Computed values

conversion of the ring species cyclo[CH2CH2CH2CH2CHCH]* to cyclo[CH2CH2CH2CHCHCH]* with release of H* onto Pt(111) / optB88-vdW//rev-vdW-DF2 (remark: not checked against measurements) / reaction energy (each species adsorbed separately) -0.24 eV
hydroxylated α-cristobalite SiO2(101) (4.9 OH/nm², single silanols), etch step (*O)3SiF + SF4(g) → (*O)2SiF2 + *OSF3 (SF4 breaking the Si-O back bond), simulation cell of 1.63 nm² / r²SCAN+rVV10 (remark: not checked against measurements) / reaction energy (from the separated reactants to the product, at the best site found) 0.03 eV
otherwise clean Si0.5Ge0.5(001)-2×1, strained to the lattice of Si (−2.0%), reaction SbH* → Sb* + H* (decomposition of an adsorbed fragment; the group's H moves to a surface Ge atom that is bonded to its site) bridging neighbouring atoms of two dimers in one row (Si and Si), 2.36 nm² cell / HSE06-D3(BJ)//r²SCAN+rVV10 (remark: not checked against measurements; one random arrangement of the alloy; the reference surface relaxed to a lower form) / reaction energy 0.00 eV / reaction energy (to the product, at the best site found) -0.22 eV
amorphous TiSi2O6, reaction Ti-O + NH3 → Ti-NH2 + H-O of one molecule with one Ti-O bond, at one 1.79 Å bond picked as typical, with the attacked Ti bonded to 5 O, and the leaving O to 2 Ti at an angle of 120° to the bond / r²SCAN+rVV10 (remark: this method missed its lab check on reaction energies; a learned potential made the glass; other bonds change too; the search is unsure in glasses with a metal; the attacked bond doesn't fully break) / reaction energy (from the free gas and the empty glass, negative if favourable) 0.38 eV
elementary step CH3OH* → CH2OH* + H* on Ru(0001) precovered with 1.9 cyclopentadienyl groups per nm², in-plane cell area 1.59 nm² / rev-vdW-DF2 (remark: not checked against measurements) / reaction energy (each species adsorbed separately) -0.21 eV
dissociation of adsorbed Ir(C2H4)(acac) into adsorbed Ir(C2H4) and adsorbed acetylacetonate on the (100) surface of Ir, acac: acetylacetonate / r²SCAN+rVV10//rev-vdW-DF2 (remark: this method puts whole depositions too far uphill) / reaction energy (each species adsorbed separately) -0.13 eV
boron-doped amorphous silica (4 B per 15 Si, Si30B8O72 supercell), reaction Si-O + HCl → Si-Cl + H-O of one molecule with one Si-O bond, scission of a representative 1.62 Å bond, with 4 O around the attacked silicon and 2 Si subtending 151° at the leaving oxygen / r²SCAN+rVV10 (remark: this method missed its lab check on reaction energies; the glass is a bond-switching model) / reaction energy (from the free gas and the empty glass, negative if favourable) 1.15 eV
the reaction CH3N* → CH3* + N* on Al/Cu-terminated η2-CuAl(001) (axes b < c < a) / RPBE//rev-vdW-DF2 (remark: not checked against measurements) / reaction energy (each species adsorbed separately) -0.17 eV
*HCOOH → *HCOO + *H on CO*-precovered Rh(211), 9.4 CO* nm⁻², in-plane cell area 1.07 nm² / r²SCAN+rVV10//rev-vdW-DF2 (remark: not checked against measurements; the slab's lower magnetic state isn't used) / reaction energy (each species adsorbed separately) 0.06 eV
TaN(10-11) surface reaction Ta(CH3)3(NH3)Cl2* → Ta(CH3)3(NH2)Cl2* + H* (ε phase, N-terminated slab) / RPBE//rev-vdW-DF2 (remark: this method puts whole depositions too far uphill; a bond is so stretched that an adsorbate may be little more than its pieces; a pose with a barely broken bond is lower) / reaction energy (each species adsorbed separately) -0.45 eV
reaction OH* → H* + O* on Ni-terminated δ-Ni2Si(100) (axes b < a < c) precovered with 13.4 Si per nm², in-plane cell area 1.05 nm² / r²SCAN+rVV10//rev-vdW-DF2 (remark: not checked against measurements; the surface itself rearranges) / reaction energy (each species adsorbed separately) -0.83 eV
elementary step Si3H8* → SiH3SiH2SiH2* + H* on CoSi2(111) (Si termination) with N,N'-diisopropylacetamidinate pre-adsorbed at 1.3 per nm², 1.49 nm² cell, iPr-amd: N,N'-diisopropylacetamidinate / RPBE//rev-vdW-DF2 (remark: not checked against measurements) / reaction energy (each species adsorbed separately) 0.46 eV
clean GaN(11-20), reaction Si2H6(g) → SiH3* + SiH3* (dissociative adsorption; SiH3 goes to the N atom and SiH3 to the Ga atom) at two bonded surface atoms (bare Ga and bare N), 1.14 nm² cell / rev-vdW-DF2//r²SCAN+rVV10 (remark: not checked against measurements) / reaction energy (from the separated reactants to the product) -2.12 eV
AlFI2* → AlFI* + I* on the Al-terminated Ni2Al3(10-11) surface / rev-vdW-DF2 (remark: this method puts whole depositions too far uphill) / reaction energy (each species adsorbed separately) -0.06 eV
the reaction CH3CH2I* → CH2CH2I* + H* on Mo(110) precovered with 10.7 CO per nm², 1.12 nm² cell / optB88-vdW//rev-vdW-DF2 (remark: not checked against measurements) / reaction energy (each species adsorbed separately) 1.05 eV
hydroxylated β-Ga2O3(010), with 5.8 terminal OH and 5.8 bridging OH per nm², reaction O-GaEt2* + O → O-GaEt(CH2CH2)* + OH (hydrogen abstraction by a radical; following O-H* + GaEt3 → O-GaEt2* + C2H6; the grafted Ga is bonded to one O and one OH of the surface), 1.37 nm² cell / rev-vdW-DF2//r²SCAN+rVV10 (remark: not checked against measurements) / reaction energy (from the separated reactants to the separated products) -0.67 eV